Crystal; System; Functional; Remark; Result
gaseous MoHCl4⁻; anion of: tetrachlorohydridomolybdenum; ωB97M-V//ωB97X-D3(BJ); -; multiplicity of the electronic ground state 3
bond scission in CH2NH* yielding CHNH* + H* on hexagonal MoSi2(10-11) terminated by Si atoms; -; RPBE//rev-vdW-DF2; -; "forward barrier E_a,fwd, referenced to the adsorbed reactant 1.07 eV; transition-state energy relative to the gas-phase reactant -0.26 eV"
low-density amorphous InGaZnO4 (5.24 g/cm³); "Ga atom (bonded to 4 O; 3.58 Å from the defect) at interstitial H (charge +1; as a hydroxyl; nearest metals Ga at 2.5 Å, Zn at 2.7 Å, In at 2.9 Å, Ga at 3.0 Å and In at 3.0 Å)"; HSE06 on r2SCAN geometries; "such values missed their lab check; a learned potential made the glass"; quadrupole interaction constant C_Q of the ⁷¹Ga nucleus 12.3 MHz
reaction 2 Co(CH2CHCH2)(CO)3(g) + SiHCl3(g) → Co2Si(s) + C2H4(g) + 2 C2H2(g) + 6 CO(g) + 3 HCl(g); -; RPBE//rev-vdW-DF2; this method missed its lab check, putting depositions too far uphill; "reaction energy from total electronic energies 9.51 eV; ΔG_rxn (200 °C, each gas at 1 bar) 2.63 eV; ΔG_rxn (300 °C, each gas at 1 bar) 1.35 eV; ΔG_rxn (400 °C, each gas at 1 bar) 0.08 eV"
gas-phase reaction SiCl3(NHMe) → SiCl3 + NHMe; -; a collision-limit estimate on ωB97M-V//PBE0-D3(BJ); not checked against measurements; "upper bound on log10(k∞/s⁻¹) at 200 °C -29.4; upper bound on log10(k∞/s⁻¹) at 300 °C -21.0; upper bound on log10(k∞/s⁻¹) at 400 °C -15.1"
AlN(10-10), outermost Al atoms each bonded to one NH2, outermost N atoms each bonded to one H; reaction N-H* + Hf(NMe2)4 → N-Hf(NMe2)3* + HNMe2 (first ligand exchange), 0.93 nm² surface cell; HSE06-D3(BJ)//r2SCAN+rVV10; "r2SCAN+rVV10 missed its lab check on barriers; a higher saddle may lie on the way; crowded by its periodic images"; "activation barrier from the adsorbed state 0.73 eV; transition state energy with respect to the isolated reactants -0.41 eV; energy barrier of the reverse surface reaction, from adsorbed products 0.84 eV; overall energy barrier including desorption (largest rise from any state to a later one) 0.73 eV"
the gas-phase reaction WF6 + cyclo[NHSiH2NHSiH2] → W(NHSiH2NHSiH2F)F5; "second reactant: a molecular model of a silazane ring of two Si; surface modeled: silicon nitride"; ωB97M-V//ωB97X-D3(BJ); -; "Eckart-barrier tunneling enhancement factor at the highest saddle point at 100 °C 1; Eckart-barrier tunneling enhancement factor at the highest saddle point at 200 °C 1; Eckart-barrier tunneling enhancement factor at the highest saddle point at 300 °C 1; Eckart-barrier tunneling enhancement factor at the highest saddle point at 400 °C 1"
clean monoclinic HfO2(001); ordered monolayer of the carboxylic acid C12H24O2 (R-COOH → RCOO* + H*, R = undecyl, H* on a surface anion), 2-molecule cell, 2.53 molecules/nm²; optB88-vdW on rev-vdW-DF2 geometries; "this kind of calculation missed its lab check; such changes were mostly too negative; includes a rearrangement of the surface"; work function shift relative to the uncoated surface, from the vacuum potential step in the absence of band bending -1.74 eV
I substituting for one Si atom at a depth of 1.4 Å in Si-terminated NiSi2(111); -; RPBE on rescaled rev-vdW-DF2 geometries; "the same calculation in rev-vdW-DF2 missed its lab check on pure metals; metastable, as the impurity lies over 1 eV lower away from the site"; "I_Si defect formation energy with chemical potentials fixed by gas-phase HI minus ½ H2 for I and the elemental solid for Si 4.42 eV; seg. energy (ref. like site at depth 4.6 Å, negative favors this site) 0.06 eV"
TiN(001)/m-HfO2(010)/TiN(001) stack with 7.5 extra O atoms per nm²; "Hf atom (bonded to 5 O at 1.99 to 2.13 Å; 2.1 Å from the defect's centre; 3.1 Å into the monoclinic HfO2(010) from the electrode's outer plane) at an O vacancy (1.6 Å into the monoclinic HfO2(010) from the electrode's outer plane) in a stack"; LAK ΔSCF on r2SCAN geometries; "atoms' shifts narrowly missed their lab check; one small model of the interface; a lower structure may be missing; a final state screened by an electron from the metal, up to 1 eV under the poorly screened one; the frozen core made Hf's shifts 21% too large in test molecules"; defect-induced shift in the Hf 4f binding energy of the same atom 0.21 eV
reaction chain-C6* → CCCC* + C2* on Ni-terminated δ-Ni2Si(100) (axes b < a < c); chain-C6: a chain of bare carbon atoms; rev-vdW-DF2; not checked against measurements; ΔE_rxn (species adsorbed separately) 0.45 eV
interstitial O in a stack of monoclinic HfO2(010) between W(110) electrodes; 1.6 Å from the electrode's outer plane at interface 2, 9.4×10¹³ per cm²; GGA-PBEsol; "one site in one model; not checked against measurements"; formation energy with the electron reservoir at the electrode Fermi level and O2 molecules as the atomic reservoir -4.29 eV
polar orthorhombic (Pca21) Hf0.5Zr0.5O2 with Gd on 6.25% of the cation sites, Ce on 3.12% of the cation sites and compensating vacancies on 1.56% of the O sites; stress-free, one quasi-random Zr15Hf14Gd2CeO63 cell; GGA-PBEsol; not checked against measurements; ε_∞ (mean) 5.35
clean (0001) surface of cobalt; "surface Co atom (bonded to 9 Co, and to Si of the adsorbate; 0.1 Å above the adsorbate-free surface's top heavy atom; one of 2 alike) beside reacted SiHMe3 (split into C3H9Si (on Co) and H (on Co)), at a coverage of 1.19/nm²"; r2SCAN ΔSCF on r2SCAN+rVV10 geometries; "its lab check passed, but had no case like this; its calibration, in a metal, may not carry over; other products may be lower; about the mean of a spin-split line"; Co 2p3/2 BE (vs. E_F, one-point calibration to experiment) 778.29 eV
amorphous indium gallium zinc oxide with an atomic ratio of In:Ga:Zn = 4:1:1; O atom (bonded to 3 In and 1 Zn at 1.98 to 2.48 Å), quenched structure 1, no defects; r2SCAN with semicore states; "such values missed their lab check; a learned potential made the glass"; ¹⁷O QCC (C_Q) 3.10 MHz
MoHO2F adsorbed on Mo(110); -; rev-vdW-DF2; -; "q_ads (Bader) -2.07 e; change in work function due to adsorption of one adsorbate per 1.12 nm² 0.41 eV; harmonic ν_max of the adsorbate 1132 cm-1"